First-principles data

LAK with a full core hole on r²SCAN geometries run on amorphous In-Zn oxide (In:Zn = 1:3), O atom (neighbours Zn at 1.92 Å (which has 4 O), Zn at 1.95 Å (3 O), Zn at 1.98 Å (4 O), Zn at 2.05 Å (4 O); 2.71 Å from the defect) at an O vacancy (charge 0; the missing O was bonded to 1 In and 3 Zn; nearest metals Zn at 1.5 Å, Zn at 1.5 Å, In at 2.1 Å, Zn at 2.5 Å and Zn at 3.0 Å), 1 eV broadening, energy scale calibrated to ZnO's measured peak (remark: such values missed their lab check; a learned potential made the glass; it may ionize in a larger cell) finished: onset of the O K-edge absorption (where the cross-section reaches 0.25 Mb) = 531.74 eV, centroid of the O K-edge absorption (over 528 to 548 eV) = 538.47 eV, peak energy of the O K-edge absorption (1st of 3 peaks) = 534.2 eV, peak energy of the O K-edge absorption (2nd of 3 peaks) = 535.3 eV, peak energy of the O K-edge absorption (3rd of 3 peaks) = 545.1 eV
DFT-r2SCAN run on Ru₂Al₃ (I4/mmm, No. 139), gallium diffusing by the vacancy mechanism, on the Al sublattice, in a pair with one Al vacancy (remark: this method missed its lab check; an upper bound) finished: activation energy of diffusion at a fixed vacancy concentration = 0.89 eV
r²SCAN molecular dynamics run on (100)-oriented TiN with 8.4 × 10¹⁴ chlorine atoms/cm² added to its bare surface, recoil ejection of TiCl from the surface, TiCl launched as a whole with 10.87 eV along the outward normal, its Ti having 5 bonds to surface N and lying 2.21 Å below the outermost atom, 0.71 nm² surface cell, T = 0 K, single trajectory finished: gain in potential energy (at 89.16 fs) = 4.07 eV, gain in potential energy (at 105.13 fs) = 4.55 eV, gain in potential energy (at 121.13 fs) = 5.56 eV, gain in potential energy (at 140.78 fs) = 7.16 eV, gain in potential energy (at 166.04 fs) = 7.93 eV, gain in potential energy (at 194.11 fs) = 8.15 eV
r²SCAN on HSE06 geometries run on zircon-type HfSiO₄, complex formed by lanthanum at the hafnium position and lanthanum at the hafnium position, charge -1, spin 1/2, about C2h symmetry, nucleus: O with 1 Si at 1.60 Å, 1 Hf at 2.09 Å and 1 La at 2.50 Å, 2.47 Å from the atom with the most spin, mean of 2 alike finished: net spin on the atom (in its Voronoi cell) = 0.106 electrons
DD-PBE0 on HSE06 geometries run on wurtzite GaN (P63mc), As on N's site next to Be on Ga's site, charge 0, spin 1/2, about Cs symmetry, nucleus: Be with 3 N at 1.73 Å and 1 As at 2.28 Å, part of the defect, 2.28 Å from the atom with the most spin finished: isotropic ⁹Be hyperfine coupling a = 2.69 MHz, axial ⁹Be hyperfine coupling b (A∥ = a + 2b) = -1.51 MHz, quadrupole coupling eQVzz/h of ⁹Be = 1.59 MHz, net spin on the atom (in its Voronoi cell) = 0.075 electrons
DFT-PBEsol run on β-Si3N4 (P63/m), Pb on Si's site, neutral (remark: its small supercell probably lowers the symmetry) finished: on-site force constant of Pb (softest direction) = 21.9 eV/Å², on-site force constant of Pb (intermediate direction) = 26.9 eV/Å², on-site force constant of Pb (stiffest direction) = 31.8 eV/Å²
harmonic transition-state theory on RPBE//rev-vdW-DF2 run on elementary step Si₃H₈* → SiH₃SiHSiH₃* + H* on the Si termination of Mo₃Si(110) at 8.9 nm⁻² Cl precoverage, periodic surface cell of 1.35 square nanometres (remark: the layer rearranges into a higher form than its reference, and a lower one may exist; the saddle has no imaginary mode on a rigid slab; the barrier may be too low, as DFT didn't follow the whole path; the saddle is mainly another motion than the bond's breaking) finished: log10 of the backward rate constant in s⁻¹ (300 °C, per site at unit coverages) = -3.4
r²SCAN with a full core hole run on gallium zinc oxide (amorphous, 2 Ga per 1 Zn), O atom (neighbours Ga at 1.86 Å (which has 4 O), Ga at 1.89 Å (4 O), Ga at 1.90 Å (4 O)), pristine, quenched model 8, 1 eV broadening, energies calibrated against the measured ZnO peak (remark: such values missed their lab check; a learned potential made the glass) finished: onset of the O K-edge absorption (where the cross-section reaches 0.25 Mb) = 533.15 eV, centroid of the O K-edge absorption (over 528 to 548 eV) = 539.00 eV, peak energy of the O K-edge absorption (1st of 3 peaks) = 534.7 eV, peak energy of the O K-edge absorption (2nd of 3 peaks) = 538.2 eV, peak energy of the O K-edge absorption (3rd of 3 peaks) = 546.7 eV
PBEsol + Landauer transport run on Mg substituted for Ti at the (113) twin boundary in TiSi₂ (C54 structure), 2.79 solute atoms nm⁻², cell setting with a shortest and c longest (remark: the same calculation in r2SCAN missed its lab check on pure metals' clean boundaries; the solute changed the boundary's structure; may not be converged) finished: specific resistance added to the clean boundary's = 0.57 fΩ m², specific resistance = 2.22 fΩ m², mean electron reflection probability = 57.2 %, Landauer conductance per area = 0.2570 ×10¹⁵ S/m²
r²SCAN+rVV10 run on otherwise H-terminated Si(110), band of the Si-Cl stretch of Cl bonded to Si (mixed with the motion of the slab's own bonds; one mode per cell) at the reacting site after the step BCl3(g) → BCl2* + Cl* (at two bonded surface atoms (bare Si and bare Si)), slab model with a cell area of 1.3 nm² (remark: the product may have lower forms) finished: harmonic wavenumber = 510 cm-1, harmonic wavenumber with D in place of H = 511 cm-1
PBEsol on r²SCAN geometries run on amorphous Ti₃₅Al₁₅N₅₀ with one added Au atom, relaxed from the largest voids, site-averaged (remark: the same calculation in r2SCAN missed its lab check; a learned potential made the glass; other atoms move most in some hops; the glass settled further at some sites; single hops understate the barrier to diffusion) finished: barrier of the easiest single hop = 2.38 eV, solution energy at the easiest hop's saddle (against bulk Au) = 3.14 eV
LAK on r²SCAN geometries run on indium zinc oxide (amorphous, 2 In per 1 Zn), O atom (bonded to 3 In; 3.84 Å from the defect) at interstitial H (charge -1; as H on metal; nearest metals Zn at 1.7 Å, In at 1.9 Å, In at 2.7 Å, In at 3.1 Å and In at 3.2 Å) (remark: such values missed their lab check; a learned potential made the glass; usually not the lowest form at this charge) finished: quadrupole coupling C_Q of ¹⁷O = 4.65 MHz
r²SCAN+rVV10//rev-vdW-DF2 run on Si-terminated TaSi₂(10-12) with 5.2 Cl per nm² preadsorbed plus a further adsorbed Cl atom, periodic surface cell of 1.53 square nanometres (remark: the same calculation in rev-vdW-DF2 missed its lab check on clean surfaces) finished: adsorption energy (negative if bound) = -3.58 eV, change in adsorption energy from the clean surface (positive if weaker) = 0.14 eV
DFT-r2SCAN run on antipolar orthorhombic (Pbca) Hf0.75Zr0.25O2 with La on 6.25% of the cation sites and compensating vacancies on 1.56% of the O sites, stress-free, one quasi-random Hf23Zr7La2O63 cell (remark: not checked against measurements) finished: energy relative to the polar Pca21 phase = -7.1 meV per formula unit
PBEsol ΔSCF on r²SCAN+rVV10 geometries run on non-crystalline HfO₂ carrying 6.7 fluorine atoms per nm² of surface, surface Hf atom (bonded to 3 O and 3 F, and to O of the adsorbate; 2.7 Å below the adsorbate-free surface's top heavy atom) beside intact adsorbed H2O, adsorption density 0.84 nm⁻² (remark: its lab check passed, but had no case like this; one small patch, and a learned potential made the glass; the surface is metastable, as it has a lower form; its calibration, in a metal, may not carry over; a bond of the surface opens; less sure for a transition metal in a compound) finished: core-level Hf 4f7/2 binding energy (from the vacuum level of the adsorbate-free surface, calibrated to one measured line) = 22.23 eV
r²SCAN-D4/SMD//B3LYP-D4 with no outer waters run on aqueous conversion of [Ta(C2O4)2(OH)2(H2O)]⁻ (pentagonal bipyramidal, singlet, ligand bound by 4 carboxyl O) to [Ta(C2O4)2(OH)2]⁻ (octahedral, singlet, ligand bound by 4 carboxyl O), balanced by liquid water; ligand, in any protonation state: oxalate (remark: not checked against measurements) finished: standard Gibbs energy change at 25 °C = -11.2 kJ/mol